DFT results

According to r2SCAN, MgZrZn [I4mm] has a saturation magnetization of 0.099 T and a degree of spin polarisation at the Fermi energy of -30 %. At the r2SCAN+rVV10 level, Gd2ICl5 [Pm] shows a saturation magnetization of 0.76 T. At the r2SCAN level, PaNp2S6 [Immm] shows a saturation magnetization of 0.39 T and a degree of spin polarisation at the Fermi energy of 100 %. According to r2SCAN, Li2EuSiO4 [P3121] has a saturation magnetization of 0.91 T. According to r2SCAN+U, InTiF6 [P-1] has a saturation magnetization of 0.10 T. At the r2SCAN level, MgTiPdIn [P4mm] shows a saturation magnetization of 0.17 T and a degree of spin polarisation at the Fermi energy of 20 %. At the r2SCAN level, CoSbTe [P2/m] shows a saturation magnetization of 0.039 T and a degree of spin polarisation at the Fermi energy of 47 %. According to r2SCAN, Pd4PtAu [P4/mmm] has a saturation magnetization of 0.20 T and a degree of spin polarisation at the Fermi energy of -44 %.